r²SCAN+rVV10 gives the band of the Si-O stretch of OH bonded to La and Si (2 modes per cell) at the reacting site before the step La-O-H* + Hf(NMe2)4 → La-O-Hf(NMe2)3* + HNMe2 (earlier: LaCp3 binds at O-H and loses Cp as CpH, then H2O replaces the grafted group's Cp with OH, releasing CpH (twice)) on low-cristobalite SiO₂(101) (single-silanol coverage: 4.9 nm⁻²) (in-plane cell area of 1.6 nm²) (remark: not checked against measurements; other bonds also changed, which the equation doesn't show) an IR band intensity per simulation cell (electric field along the surface normal) of 56 km/mol.